r2SCAN meta-GGA gives a chlorine dopant on an oxygen site (ClO) in rutile GeO2 (space group P4_2/mnm) (1 in 16) an energy of substitution of 5.77 eV.